formula & case & theory & remark & net Al GPC at 300 °C [atoms/nm²] & net Co GPC at 300 °C [atoms/nm²] & net Al GPC at 400 °C [atoms/nm²] & net Co GPC at 400 °C [atoms/nm²] \\
\hline
thermal atomic layer deposition of CoAl from sequential pulses of cyclopentadienylcobalt dicarbonyl and AlH(CH₃)₂ on the Al/Co-terminated CoAl(110) surface & doses: 10 Pa for 2 s then 100 Pa for 10 s, with 5 s purges & a mean-field microkinetic model on optB88-vdW//rev-vdW-DF2 (worse than guessing on published processes) & this model missed its lab check; the model has no sink for the precursor's carbon, so any that stays limits growth; no growth of CoAl, with solid C favoured; that may be false, as this functional puts deposition too far uphill & 0.020 & 0.00 & 0.030 & 0.00 \\